r2SCAN's bands fitted to HSE06's (with spin-orbit coupling) run on ordered Mg₀.₇₅Cd₀.₂₅Sb (space group #4), temperature: 300, bands: hse06, carriers: electrons, doping: 19 finished: Eg used (HSE06+SOC) = 1.00 eV
r2SCAN's bands fitted to HSE06's (with spin-orbit coupling) run on ordered In₀.₂₅Al₀.₇₅Sb (space group #215) finished: Eg used (HSE06+SOC) = 1.27 eV
r2SCAN's bands fitted to HSE06's (with spin-orbit coupling) run on magnesium mercury sulfide (MgHg₂S₃) (space group #44) finished: Eg used (HSE06+SOC) = 1.53 eV
r2SCAN's bands fitted to HSE06's (with spin-orbit coupling) run on Bi2Nb3Te5 (space group R3m) finished: Eg used (HSE06+SOC) = 0.76 eV
r2SCAN's bands fitted to HSE06's (with spin-orbit coupling) run on ordered Hg₀.₅Zn₀.₅Te (space group #160), temperature: 600, bands: hse06, carriers: holes, doping: 19 finished: Eg used (HSE06+SOC) = 0.47 eV
r2SCAN's bands fitted to HSE06's (with spin-orbit coupling) run on Se₈S (space group #5) finished: Eg used (HSE06+SOC) = 1.50 eV
r2SCAN's bands fitted to HSE06's (with spin-orbit coupling) run on Ba4ZnGa12Ge4P6 (space group I-43m), temperature: 600, bands: hse06, carriers: electrons, doping: 19 finished: Eg used (HSE06+SOC) = 1.09 eV
r2SCAN's bands fitted to HSE06's (with spin-orbit coupling) run on Te₈S (space group #5), temperature: 600, bands: hse06, carriers: holes, doping: 19 finished: Eg used (HSE06+SOC) = 0.91 eV
r2SCAN's bands fitted to HSE06's (with spin-orbit coupling) run on PdSeS (space group P212121), temperature: 300, bands: hse06, carriers: electrons, doping: 19 finished: Eg used (HSE06+SOC) = 0.83 eV
r2SCAN's bands fitted to HSE06's (with spin-orbit coupling) run on ordered PbTe₀.₅S₀.₅ (space group #31), temperature: 900, bands: hse06, carriers: holes, doping: 19 finished: Eg used (HSE06+SOC) = 0.35 eV
r2SCAN's bands fitted to HSE06's (with spin-orbit coupling) run on cubic barium metastannate finished: Eg used (HSE06+SOC) = 2.60 eV
r2SCAN's bands fitted to HSE06's (with spin-orbit coupling) run on half-Heusler HfIrSb (space group F-43m), temperature: 900, bands: hse06, carriers: holes, doping: 19 finished: Eg used (HSE06+SOC) = 1.52 eV
r2SCAN's bands fitted to HSE06's (with spin-orbit coupling) run on trithorium tetraphosphide (space group #220), temperature: 600, bands: hse06, carriers: electrons, doping: 19 finished: Eg used (HSE06+SOC) = 0.55 eV
r2SCAN's bands fitted to HSE06's (with spin-orbit coupling) run on CdZnSb2 (space group Pca21), temperature: 600, bands: hse06, carriers: holes, doping: 19 finished: Eg used (HSE06+SOC) = 0.38 eV
r2SCAN's bands fitted to HSE06's (with spin-orbit coupling) run on LiCuAs2 (space group Pna21), temperature: 900, bands: hse06, carriers: electrons, doping: 19 finished: Eg used (HSE06+SOC) = 0.82 eV
r2SCAN's bands fitted to HSE06's (with spin-orbit coupling) run on thallium indium selenide (space group #166) finished: Eg used (HSE06+SOC) = 0.21 eV
r2SCAN's bands fitted to HSE06's (with spin-orbit coupling) run on pyrite-type CdSe2 (space group Pa-3), temperature: 600, bands: hse06, carriers: electrons, doping: 19 finished: Eg used (HSE06+SOC) = 1.47 eV
r2SCAN's bands fitted to HSE06's (with spin-orbit coupling) run on magnesium polonide (space group #166), temperature: 900, bands: hse06, carriers: electrons, doping: 19 finished: Eg used (HSE06+SOC) = 0.27 eV
r2SCAN's bands fitted to HSE06's (with spin-orbit coupling) run on copper molybdenum oxide (Cu₂MoO₄) (space group #13), temperature: 900, bands: hse06, carriers: electrons, doping: 19 finished: Eg used (HSE06+SOC) = 2.13 eV
r2SCAN's bands fitted to HSE06's (with spin-orbit coupling) run on LaY₃Rh₃PtSbTe₃ (space group #160), temperature: 600, bands: hse06, carriers: holes, doping: 19 finished: Eg used (HSE06+SOC) = 0.66 eV
r2SCAN's bands fitted to HSE06's (with spin-orbit coupling) run on ordered NaInSb₃.₅As₀.₅ (space group #11), temperature: 600, bands: hse06, carriers: electrons, doping: 19 finished: Eg used (HSE06+SOC) = 0.72 eV
r2SCAN's bands fitted to HSE06's (with spin-orbit coupling) run on paracostibite (cobalt sulfoantimonide), temperature: 900, bands: hse06, carriers: electrons, doping: 19 finished: Eg used (HSE06+SOC) = 1.32 eV
r2SCAN's bands fitted to HSE06's (with spin-orbit coupling) run on Mg3Cd5Sb8 (space group P1), temperature: 900, bands: hse06, carriers: holes, doping: 19 finished: Eg used (HSE06+SOC) = 0.71 eV
r2SCAN's bands fitted to HSE06's (with spin-orbit coupling) run on thallium copper hafnium sulfide (TlCuHfS₃) (space group #63), temperature: 900, bands: hse06, carriers: holes, doping: 19 finished: Eg used (HSE06+SOC) = 1.74 eV
r2SCAN's bands fitted to HSE06's (with spin-orbit coupling) run on rhombohedral silver bismuth diselenide (space group #166) finished: Eg used (HSE06+SOC) = 0.41 eV
r2SCAN's bands fitted to HSE06's (with spin-orbit coupling) run on Cu3TaTe4 (space group P-43m), temperature: 300, bands: hse06, carriers: holes, doping: 19 finished: Eg used (HSE06+SOC) = 1.58 eV
r2SCAN's bands fitted to HSE06's (with spin-orbit coupling) run on CsNa3Ga4Sb16 (space group Pm), temperature: 600, bands: hse06, carriers: electrons, doping: 19 finished: Eg used (HSE06+SOC) = 0.63 eV
r2SCAN's bands fitted to HSE06's (with spin-orbit coupling) run on lead bismuth telluride (Pb₇Bi₄Te₁₃) (space group #2), temperature: 600, bands: hse06, carriers: electrons, doping: 19 finished: Eg used (HSE06+SOC) = 0.28 eV
r2SCAN's bands fitted to HSE06's (with spin-orbit coupling) run on chalcopyrite silver gallium ditelluride, temperature: 600, bands: hse06, carriers: electrons, doping: 19 finished: Eg used (HSE06+SOC) = 1.06 eV
r2SCAN's bands fitted to HSE06's (with spin-orbit coupling) run on Cu2ZnTiTe4 (space group P-42m), temperature: 900, bands: hse06, carriers: holes, doping: 19 finished: Eg used (HSE06+SOC) = 1.78 eV
r2SCAN's bands fitted to HSE06's (with spin-orbit coupling) run on ScSbTe₃ (space group #15), temperature: 600, bands: hse06, carriers: holes, doping: 19 finished: Eg used (HSE06+SOC) = 0.84 eV
r2SCAN's bands fitted to HSE06's (with spin-orbit coupling) run on sodium copper titanium selenide (NaCu₃TiSe₄) (space group #215), temperature: 300, bands: hse06, carriers: electrons, doping: 19 finished: Eg used (HSE06+SOC) = 2.37 eV